| Crystal | Method | Remark | Result |
|---|---|---|---|
| TiN(001) on Al-ended LiAlO2(101) (γ-LiAlO2 structure) | r2SCAN+rVV10 with HSE06 band edges | - | n-type Schottky barrier height 1.92 eV |
| ZrSiO$_{4}$ (100) on top of trigonal La$_{2}$O$_{3}$ (0001) | r2SCAN+rVV10 | - | work of separation W$_{sep}$ 1.85 J m-2; minimum distance across the interface d$_{min}$ 2.01 Å; interfacial dipole 1.62 eV |
| Mg$_{2}$Ge (110) on top of SnO$_{2}$ (110) | r2SCAN+rVV10 | - | work of separation W$_{sep}$ 1.59 J m-2; minimum distance across the interface d$_{min}$ 1.99 Å; interfacial dipole -1.50 eV |
| NiAl (110)/CuBSe$_{2}$ (110) | r2SCAN+rVV10 with HSE06 band edges | this method failed a lab check: a barrier's change between two metals on one substrate | n-type Schottky barrier height 1.37 eV; p-type Schottky barrier height 0.97 eV |
| Pt (110)/Ca$_{3}$WO$_{6}$ (010) | r2SCAN+rVV10 with HSE06 band edges | this method failed a lab check: a barrier's change between two metals on one substrate | n-type Schottky barrier height 1.66 eV; p-type Schottky barrier height 2.96 eV |
| ScAlN$_{2}$ (100) [wurtzite (11-20)] on top of GeSe (100) | r2SCAN+rVV10 | - | work of separation W$_{sep}$ 1.36 J m-2; minimum distance across the interface d$_{min}$ 1.93 Å; interfacial dipole -2.49 eV |
| Fe (110)/X1 oxyorthosilicate-type La$_{2}$SiO$_{5}$ ($\bar{1}$01) | r2SCAN+rVV10 with HSE06 band edges | - | n-type Schottky barrier height 2.42 eV |
| Pd (001)/B-type pentoxide-type Nb$_{2}$O$_{5}$ (100) | r2SCAN+rVV10 with HSE06 band edges | - | n-type Schottky barrier height 0.60 eV |